{"formula": "TiNbVIr", "sg": "F-43m", "case": "(110) facet, 13.1 Å slab", "xc": "HSE06", "workfunction [eV]": 4.45}
{"formula": "Mg2HgZnTe4", "sg": "P-4m2", "case": "point defect Cd(Zn), substituted fraction x = 1/4", "xc": "BLYP", "computed largest spacing between adjacent energy levels near the Fermi level [eV]": 1.156, "computed electronic gap between occupied and empty levels [eV]": 1.156}
{"formula": "PtPd3Te8", "sg": "P-3m1", "case": "(10-10) facet, 7.0 Å slab", "xc": "PET-OMat-S (machine-learned potential)", "E_surf [J/m^2]": 0.29}
{"formula": "Y5ZrN6", "sg": "C2/m", "case": "(010) surface, 10.2 Å film", "xc": "HSE06", "density of states within about 0.2 eV of the Fermi energy [states/eV per atom]": 0.218}
{"formula": "Ta5Al3", "sg": "Fmmm", "case": "neutral B interstitial, 32-atom cell, Al-rich", "xc": "HSE06", "remark": "doubtful: it includes the strain energy of another functional's geometry", "formation enthalpy [eV]": 0.21}
{"formula": "Ni3Au3InSn5", "sg": "P3m1", "case": "point defect V(Ni)^× (site 2 of 3), 36-atom host supercell, chemical potentials taken from the elemental phases", "xc": "r2SCAN", "formation enthalpy [eV]": 0.66}
{"formula": "BaMg2FeH8", "sg": "P-3m1", "case": "Cu substituting for Mg, 1 in 6", "xc": "r²SCAN+rVV10", "M_tot per cell [Bohr magnetons]": 1, "maximum spin magnetic moment on a single atom [Bohr magnetons]": 0.275}
{"formula": "Bi2OS2", "sg": "P4/nmm", "case": "point defect C(S) (4-fold site), x_C = 12.5%", "xc": "HSE06+D3(BJ)", "remark": "doubtful", "M_tot per cell [Bohr magnetons]": 2, "maximum spin magnetic moment on a single atom [Bohr magnetons]": 0.851}
{"formula": "NiAl2O4", "sg": "Fd-3m", "xc": "PBEsol+DMFT", "maximum long-time d-shell magnetic moment in the paramagnetic phase [Bohr magnetons]": 1.903, "max. instantaneous d moment [Bohr magnetons]": 1.930}
{"formula": "Cd3Zn2S3Te2", "sg": "Cm", "case": "point defect Ga(Cd) (site 3 of 3), substituted fraction x = 1/9", "xc": "HSE06", "computed electronic gap between occupied and empty levels [eV]": 0.000}
{"formula": "V3Cr4", "sg": "R3m", "xc": "SevenNet-l3i5 (machine-learned potential)", "volume per atom [Å^3/atom]": 12.2}
{"formula": "Mg6Y2Zr", "sg": "P6/mmm", "case": "point defect Zr(Y)^×, 27 atoms per supercell", "xc": "PBEsol", "average outward movement of the atoms coordinating the defect site [angstrom]": -0.044, "maximum change in position of a host atom [angstrom]": 0.112}
{"formula": "Sr2CuO3", "sg": "Immm", "case": "H substituting for O (next to 1 Cu), 1 in 15", "xc": "WC", "density of states within about 0.4 eV of the Fermi energy [states/eV per atom]": 0.174}
{"formula": "AuAg4In", "sg": "C2/m", "xc": "r²SCAN+SOC", "remark": "doubtful: it includes the strain energy of another functional's geometry", "ΔEf [eV/atom]": -0.07}
{"formula": "EuPtGe", "sg": "P213", "case": "(001) facet, 12.9 Å slab", "xc": "HISS", "magnetization M [μB/atom]": 2.37}
{"formula": "Mn4CrSe8", "sg": "R-3m", "case": "point defect V(Se)^× (3-fold site), 26 atoms per supercell", "xc": "HSE06", "M_tot per cell [Bohr magnetons]": 38, "maximum spin magnetic moment on a single atom [Bohr magnetons]": 4.359}
{"formula": "n = 2 Ruddlesden–Popper Sr3Ti2O7", "case": "point defect Lu(Sr) (12-fold site), substituted fraction x = 1/6", "xc": "B1WC", "remark": "doubtful", "computed largest spacing between adjacent energy levels near the Fermi level [eV]": 3.053, "M_tot per cell [Bohr magnetons]": 0.000, "maximum spin magnetic moment on a single atom [Bohr magnetons]": 0.000, "experimental value": "undoped Sr3Ti2O7 (layered perovskite, I4/mmm): band gap 3.2 eV"}
{"formula": "MgTiTa", "sg": "P4/nmm", "case": "Al substituting for Mg, 25% Al", "xc": "r2SCAN", "lattice constant a [angstrom]": 3.284, "cell length c [angstrom]": 10.37, "mean distance between the dopant and its 13 nearest neighbours [angstrom]": 3.080, "volume change per atom [%]": -2.984}
{"formula": "Ba2MgSbO6", "sg": "Fm-3m", "xc": "r2SCAN", "density of states within about 0.4 eV of the Fermi energy [states/eV per atom]": 0.658}
{"formula": "W2RuPt", "sg": "I4/mmm", "xc": "r²SCAN+SOC", "density of states within about 0.2 eV of the Fermi energy [states/eV per atom]": 0.422, "average electron speed at the Fermi level [10⁵ m/s]": 6.864}
{"formula": "In3GaPSb3", "sg": "Cm", "case": "(010) facet, 4.4 Å slab", "xc": "r2SCAN", "electron affinity χ [eV]": 3.64}
{"formula": "VPd6Cu5", "sg": "Cmmm", "case": "(010) surface, 5.8 Å film", "xc": "r²SCAN+SOC", "density of states within about 0.2 eV of the Fermi energy [states/eV per atom]": 0.520}
{"formula": "Ge2O3", "case": "freestanding sheet", "xc": "GAM", "E_vac − E_VBM [eV]": 5.74}
{"formula": "Ba2Ga3Si", "sg": "Fmmm", "case": "In substituting for Si, 1 in 4", "xc": "PBEsol", "energy of substitution [eV]": 0.42}